crystal  space group  functional  result
MnRhCoAl  F-43m  DFT (PBEsol)  DOS within ~0.4 eV of E_F 0.603 states/eV per atom; DOS spin polarization near E_F 74.16 %; maximum local spin moment 3.000 μ_B
TaGe2  Pnma  r2SCAN-L  DOS within ~0.4 eV of E_F 0.456 states/eV per atom